First-principles data

VNi15Ge4 (P4/mmm) by DFT (r2SCAN) → optical absorption per unit volume of a small spherical particle in water between 400 and 700 nm 14 μm²/μm³, optical absorption per unit volume of a small spherical particle in water between 700 and 1350 nm 2.3 μm²/μm³
Ho3Rh3Ga8 (Immm) by DFT (r2SCAN) → optical absorption per unit volume of a small spherical particle in water between 400 and 700 nm 13 μm²/μm³, optical absorption per unit volume of a small spherical particle in water between 700 and 1350 nm 5.6 μm²/μm³
tetragonal Sc₅Ni₄Al (P4/mmm) by DFT (r2SCAN) → optical absorption per unit volume of a small spherical particle in water between 400 and 700 nm 18 μm²/μm³, optical absorption per unit volume of a small spherical particle in water between 700 and 1350 nm 9.5 μm²/μm³
orthorhombic Li₅Pd₆Ge (Cmmm) by DFT (r2SCAN) → optical absorption per unit volume of a small spherical particle in water between 400 and 700 nm 22 μm²/μm³, optical absorption per unit volume of a small spherical particle in water between 700 and 1350 nm 4.3 μm²/μm³